Within r²SCAN, Tl2HSBr (P21/m) (-1% uniaxial strain along [100]) is found to have a longest Tl–X distance (X = first-shell neighbor) of 3.691 Å.

Mn2NiSi (P4/mmm) was studied in GGA-PBEsol, where its νH equals 0.298.

Within PET-OMat-S (machine-learned potential), Tl₂MgSiTe₄ (I-42m) (remark: without LO-TO splitting) is found to have a highest phonon wavenumber at q = 0 (without LO–TO splitting) of 336 1/cm.

ZrMg₆O₈ (Fm-3m) was studied in rigid-ion Morse (force field), where its bulk modulus B0 equals 130 GPa.

CuAlTi₂ (P4/mmm) was studied in r²SCAN (remark: doubtful: a missing or small moment may come from starting with too little spin, or none), where its softest optical mode frequency at q = 0 (negative if unstable) equals 163.3 1/cm.

HfPdGe (F-43m) was studied in AM05, where its bulk modulus B0 equals 151 GPa.

TiSiO₄ (I-4m2) was studied in r²SCAN+D3(BJ)-ATM, where its softest optical mode frequency at q = 0 (negative if unstable) equals 257.2 1/cm, its orientationally averaged electronic relative permittivity εr,∞ equals 4.585, its mean long-wavelength refractive index equals 2.141 and its double refraction (ne − no) equals 0.068.

Within r²SCAN+SOC, PdZrGeSi (Pmn2₁) (at the lattice parameters of ZrNiGeSi) is found to have an average DOS within approximately ±0.2 eV of the Fermi level of 0.242 states/eV per atom.

VTa₄N₅ (P-6m2) was studied in OFR2, where its average volume per atom equals 10.3 A^3/atom.

zinc-blende CdTe (uniaxial [001] strain of +2%) was studied in PBEsol+D3(BJ), where its calculated bandgap energy equals 0.70 eV. In the lab, unstrained CdTe (F-43m) shows a band gap of 1.45 eV (bulk).

SrBaNI (P-3m1) was studied in r²SCAN, where its softest optical mode frequency at q = 0 (negative if unstable) equals 33.18 1/cm and its κ_lat ⊥ c at 300 K equals 1.816 W/(m·K).

Li₂SrO₂ (I4₁/amd) was studied in BEEF-vdW, where its elastic stiffness coefficient c33 equals 155.0 GPa, its elastic stiffness coefficient c44 equals 40.87 GPa, its νH equals 0.254, its polycrystalline longitudinal sound velocity equals 6.023 km/s, its polycrystalline shear wave velocity equals 3.461 km/s and its Debye temperature from elastic wave velocities equals 473.0 K.

Within LAK, Ti₃S₂Se₄ (P-3m1) is found to have an average DOS within approximately ±0.2 eV of the Fermi level of 0.207 states/eV per atom.

Within MACE-MPA-0 (machine-learned potential), PtNiCu₂ (P4/mmm) is found to have a softest optical mode frequency at q = 0 (negative if unstable) of 125.9 1/cm.

V₄W₃Ta₂ (P-3m1) was studied in GGA-PBEsol, where its resistivity ρ at 300 K equals 13.6 micro-ohm cm.

Zn₅HgSe₆ (C222) was studied in PET-MAD-S 1.6 (machine-learned potential) (remark: without LO-TO splitting), where its highest phonon wavenumber at q = 0 (without LO–TO splitting) equals 224 1/cm.

Within r²SCAN, Al₄Ag (R-3m) (uniaxial [11-20] strain of -1%) is found to have an average DOS within approximately ±0.2 eV of the Fermi level of 0.295 states/eV per atom, a ΔE vs. the undeformed cell of 0.484 meV per atom and a uniaxial stress (tension positive) of -0.878 GPa.

Within BLYP, Rh₃TaTi₄ (P4/mmm) (remark: doubtful: it includes the strain energy of another functional's geometry) is found to have a formation energy of -0.60 eV per atom.

ZnHg3Te4 (P-43m) was studied in HSE06, where its formation energy equals -0.36 eV per atom.

CrIn₂N₃ (C2/m) was studied in LDA (remark: doubtful: the gap is so narrow that the bands may be crossed or inverted), where its calculated bandgap energy equals 0.14 eV.

Al₂ZnW (I-4m2) (at 10 GPa) was studied in PET-MAD-S 1.6 (machine-learned potential) (remark: without LO-TO splitting), where its highest phonon wavenumber at q = 0 (without LO–TO splitting) equals 390 1/cm.

Pt₂HfSe₃Te₃ (P3m1) was studied in r²SCAN+D3(BJ), where its softest optical mode frequency at q = 0 (negative if unstable) equals 21.71 1/cm.

Within LDA, MoTi₂S₅Se (P3m1) is found to have an average volume per atom of 17.4 A^3/atom.

BiSb₃SeTe₅ (R3m) was studied in r²SCAN+D3(BJ)-ATM, where its average volume per atom equals 32.6 A^3/atom.

Cu₂SiS₃ (Cmc2₁) (biaxial ε∥ = -2%, (001) plane) was studied in HSE06 (remark: without LO-TO splitting), where its highest phonon wavenumber at q = 0 (without LO–TO splitting) equals 588 1/cm.

Within GGA-PBEsol, W2MoC2Si (Amm2) is found to have a bulk modulus B0 of 293 GPa.

Within LDA, CdZr2N (R-3m) is found to have a formation energy of -1.21 eV per atom.

Within mBEEF, PtAu2In (I-4m2) is found to have an average volume per atom of 17.0 A^3/atom.

Within GGA-PBEsol, RuLaSi₃ (Fmm2) is found to have an average volume per atom of 17.7 A^3/atom.

Ca2Sn3Al (Cm) was studied in MACE-MPA-0 (machine-learned potential), where its average volume per atom equals 27.5 A^3/atom.

Within GGA-PBEsol, Ta₂O₅ (C2/m) (remark: doubtful: a label or description may not fit the structure that was computed) is found to have a calculated bandgap energy of 3.22 eV. Experiment gives Ta2O5 (phase not stated) a band gap of 4.2 eV (300 K).

orthorhombic TiCaO₃ was studied in r²SCAN, where its cell length a equals 5.451 Å, its cell length b equals 7.624 Å, its cell length c equals 5.362 Å, its ρ_calc equals 4.052 g/cm3 and its average nearest-neighbor distance ⟨dNN⟩ equals 2.032 Å. Experiment gives it a = 3.84 Å (perovskite, on the paper's own axes) and a density of 4.1 g/cm³ (293 K).